Calculated properties

[transition-state theory on ωB97M-V//r2SCAN+rVV10] amorphous SiO2 with 4.1 OH per nm², reaction O-H* + HfCpCl3 → O-Hf(C5H5)Cl2* + HCl (HfCpCl3 = trichloro(cyclopentadienyl)hafnium), 1.45 nm² cell, gas at 10 Pa (remark: not checked against measurements; one patch of a glass that a learned potential made; the slab has a lower form): Arrhenius activation energy of desorption of the gaseous product (250 °C) = 0.25 eV, log10 of the rate constant of desorption of the gaseous product in s⁻¹ (250 °C) = 12.0